According to ωB97X-D3(BJ), the transition state of the gas-phase reaction Hf(CH3)2Cp2 + cyclo[OSiH2OSiH2OSiH2OSiH2] → Hf(OSiH2OSiH2OSiH2OSiH2CH3)(CH3)Cp2 (singlet path; second reactant: a molecular model of a siloxane ring of four Si; surface modeled: silica) has a bond-breaking Hf···C distance of 2.53 Å, a Hf-C Mayer bond order (breaking bond) of 0.57, a bond-breaking Si···O distance of 1.71 Å, a Si-O Mayer bond order (breaking bond) of 0.82, a r_Hf–O (forming bond) of 2.30 Å and a Mayer bond order of the forming Hf-O bond of 0.26. According to ωB97X-D3(BJ), the transition state of the gas-phase reaction Hf(N(CH3)2)3Cp + cyclo[NHSiH2NHSiH2] → Hf(cyclo[NSiH2NHSiH2])(N(CH3)2)3 + CpH (singlet path; second reactant: a molecular model of a silazane ring of two Si; surface modeled: silicon nitride) has a bond-breaking Hf···C distance of 2.95 Å, a Hf-C Mayer bond order (breaking bond) of 0.56, a bond-breaking H···N distance of 1.38 Å, a H-N Mayer bond order (breaking bond) of 0.27, a r_Hf–N (forming bond) of 2.17 Å and a Mayer bond order of the forming Hf-N bond of 0.65. At the ωB97X-D3(BJ) level, the gas-phase reaction HfCpCl3 + HOSiH2OSiH2OH → Hf(OSiH2OSiH2OH)Cl3 + CpH (second reactant: a molecular model of a pair of neighbouring silanols; surface modeled: silica) shows a length of the reacting Hf–C bond in the first reactant of 2.47 Å, a MBO of the reacting Hf–C bond in reactant 1 of 1.82, a first reactant's Hirshfeld charge on hafnium of 0.56 e, a r(H-O) for the reacting bond of reactant 2 of 0.97 Å and a Mayer bond order of the reacting H-O bond in the second reactant of 0.93. According to ωB97X-D3(BJ), the transition state of the gas-phase reaction HfCpCl3 + Si(NH2)4 → Hf(NH2)Cl3 + Si(NH2)3(cyclo[CHCHCHCHCH]) (singlet path, step 1 of 2; second reactant: a molecular model of an amino group; surface modeled: silicon nitride) (remark: another of the model's groups binds in the highest saddle, which may lie too low) has an interatomic distance R(Hf-C) for the bond cleaved during the reaction of 2.51 Å, a hafnium-carbon bond order from Mayer analysis for the bond that the reaction breaks of 0.61, an interatomic distance R(Si-N) for the bond cleaved during the reaction of 1.88 Å, a silicon-nitrogen bond order from Mayer analysis for the bond that the reaction breaks of 0.89, a separation of the hafnium and nitrogen atoms between which the reaction forms a bond of 2.24 Å and a Mayer bond order of the new Hf–N bond made by the reaction of 0.63.